Simulation summary

We ran r²SCAN on Rh8Ba3B6 (space group #69) and found that its absorption of a small sphere in water (400 to 700 nm) is 16 μm²/μm³ and its absorption of a small sphere in water (700 to 1350 nm) is 5.8 μm²/μm³.

When MnNi2Ge (space group #63) is calculated with r²SCAN, the absorption of a small sphere in water (400 to 700 nm) is 15 μm²/μm³ and the absorption of a small sphere in water (700 to 1350 nm) is 5.6 μm²/μm³.

When La3MgAg2 (space group P4/mmm) is calculated with r²SCAN, the absorption of a small sphere in water (400 to 700 nm) is 25 μm²/μm³ and the absorption of a small sphere in water (700 to 1350 nm) is 6.2 μm²/μm³.

When CaYCuAu (space group Amm2) is calculated with r²SCAN, the absorption of a small sphere in water (400 to 700 nm) is 33 μm²/μm³ and the absorption of a small sphere in water (700 to 1350 nm) is 4.7 μm²/μm³.

When SnIr3Ca2 (space group #166) is calculated with r²SCAN, the absorption of a small sphere in water (400 to 700 nm) is 24 μm²/μm³ and the absorption of a small sphere in water (700 to 1350 nm) is 3.5 μm²/μm³.

We ran r²SCAN on Cu2TmGe2 (space group #139) and found that its absorption of a small sphere in water (400 to 700 nm) is 16 μm²/μm³ and its absorption of a small sphere in water (700 to 1350 nm) is 5.4 μm²/μm³.

We ran r²SCAN on CaPdCuAl (space group R3m) and found that its absorption of a small sphere in water (400 to 700 nm) is 38 μm²/μm³ and its absorption of a small sphere in water (700 to 1350 nm) is 4.9 μm²/μm³.

When Pd3Nb (space group #194) is calculated with r²SCAN, the absorption of a small sphere in water (400 to 700 nm) is 7.6 μm²/μm³ and the absorption of a small sphere in water (700 to 1350 nm) is 2.5 μm²/μm³.

When Al5Ag6Mg (space group #65) is calculated with r²SCAN, the absorption of a small sphere in water (400 to 700 nm) is 13 μm²/μm³ and the absorption of a small sphere in water (700 to 1350 nm) is 2.4 μm²/μm³.

When Cu2K2Te5 (space group #63) is calculated with r²SCAN+rVV10, the absorption of a small sphere in water (400 to 700 nm) is 14 μm²/μm³ and the absorption of a small sphere in water (700 to 1350 nm) is 4.2 μm²/μm³.

When K4Sb3 (space group #63) is calculated with r²SCAN+rVV10, the absorption of a small sphere in water (400 to 700 nm) is 9.5 μm²/μm³ and the absorption of a small sphere in water (700 to 1350 nm) is 3.9 μm²/μm³.

When PtHfMg (space group #62) is calculated with r²SCAN, the absorption of a small sphere in water (400 to 700 nm) is 17 μm²/μm³ and the absorption of a small sphere in water (700 to 1350 nm) is 7.3 μm²/μm³.

We ran r²SCAN on AgCuSc2 (space group #225) and found that its absorption of a small sphere in water (400 to 700 nm) is 26 μm²/μm³ and its absorption of a small sphere in water (700 to 1350 nm) is 9.9 μm²/μm³.

We ran r²SCAN+rVV10 on TaNiSe3 (space group P21/m) and found that its absorption of a small sphere in water (400 to 700 nm) is 16 μm²/μm³ and its absorption of a small sphere in water (700 to 1350 nm) is 7.3 μm²/μm³.

When La6SbAs3Se2 (space group C2/m) is calculated with r²SCAN+rVV10, the absorption of a small sphere in water (400 to 700 nm) is 9.3 μm²/μm³ and the absorption of a small sphere in water (700 to 1350 nm) is 12 μm²/μm³.

When Al5Pd3Ca2 (space group #72) is calculated with r²SCAN, the absorption of a small sphere in water (400 to 700 nm) is 26 μm²/μm³ and the absorption of a small sphere in water (700 to 1350 nm) is 4.6 μm²/μm³.